Computed values

W4ReMo3Sn4 in Amm2, -0.75% biaxial strain in the (100) plane by PET-MAD-S 1.6 (machine-learned potential) -> volume 18.5 Å³/atom